Q: What does optPBE-vdW give for Pt3RuY4 in P4/mmm?
A: The computed energy band gap is 0.0 eV.

Task: estimate the r²SCAN result for a (11-20) slab of HfN4Ti2Zr in R-3m (7.8 Å film).
Answer: computed energy band gap 0.0 eV

Task: estimate the HSEsol result for a (11-20) slab of AuCuPt2 in P6_3/mmc (6.9 Å film).
Answer: computed energy band gap 0.0 eV

Q: What does r²SCAN give for AgInGeO4 in I-4?
A: The computed energy band gap is 0.9 eV.

Q: What does HISS+SOC give for Cd2Cs2OSe2 in C2/m?
A: The computed energy band gap is 2.8 eV.

Task: estimate the HSE result for the (100) surface of Ir3Ni in I4/mmm (7.5 Å film).
Answer: computed energy band gap 0.0 eV

Task: estimate the LDA result for MgCd2Zn3S6 in P31m.
Answer: computed energy band gap 1.6 eV

Task: estimate the r²SCAN+SOC result for Hf2Se5Te3 in Pm.
Answer: computed energy band gap 0.0 eV

Task: estimate the r²SCAN result for BiNb2O8Y in I-4.
Answer: computed energy band gap 3.4 eV

Task: estimate the HSE result for the (100) surface of SrCuNiP2 in I-4m2 (8.0 Å film).
Answer: computed energy band gap 0.0 eV

Task: estimate the HISS result for the (110) surface of Fe2CoPtB2 in Fmm2 (7.4 Å film).
Answer: computed energy band gap 0.0 eV

Q: What does HSE12s give for PdGeSe4 in P2/m?
A: The computed energy band gap is 0.0 eV.